DFT results

BaIr2BAs in I4mm, (100) slab, 11.9 Å thick film; DFT-r2SCAN; work function Φ: 3.65 eV
YRuAl11 in P-1, neutral Al-site vacancy (V_Al) (next to 10 Al), vs. pure elements, 26 atoms/cell; mBEEF (remark: doubtful: it includes the strain energy of another functional's geometry); E_f: -0.33 eV
AlO in Immm; DFT-r2SCAN; GH: 63.45 GPa; Young's modulus E in the Hill approximation: 159.9 GPa; ν (Hill average): 0.260; polycrystalline longitudinal sound velocity: 8.284 km s⁻¹; transverse acoustic velocity vT in polycrystalline form: 4.715 km s⁻¹; Debye temperature from elastic wave velocities: 672.3 K
LaAg4Sn in F-43m; PBEsol+D3 (remark: doubtful: it includes the strain energy of another functional's geometry); heat of formation: -0.25 eV atom⁻¹